Computed values

According to r2SCAN+rVV10, a vacuum-separated Hf0.5Zr0.5O2 (001) slab containing 6 cation planes and constructed from the tetragonal structure (space group P42/nmc) (orientation given in the axes of a 3.6 × 3.6 × 5.2 Å cell, Hf planes alternating with Zr planes, 1 HF per surface, in-plane cell area 26 Å²) (remark: not checked against measurements; the film left that phase as it relaxed, and what it became depends on the search; sensitive to the arrangement of H) has an average bond length of 2-fold coordinated F at the surface with the higher vacuum level of 2.12 Å, an average Bader charge of F bonded to 2 cations at the surface with the higher vacuum level of -0.76 e, an average bond length of 2-fold coordinated O at the surface with the higher vacuum level of 1.98 Å, an average Bader charge of O bonded to 2 cations at the surface with the higher vacuum level of -1.22 e, an average bond length of 3-fold coordinated O at the surface with the higher vacuum level of 2.09 Å and an average Bader charge of O bonded to 3 cations at the surface with the higher vacuum level of -1.32 e.